Calculations on tetragonal SrMg2PtGe(100) surface [I4mm, No. 107] (8.8 Å film) with optB86b-vdW yield a vacuum work function of 3.60 eV.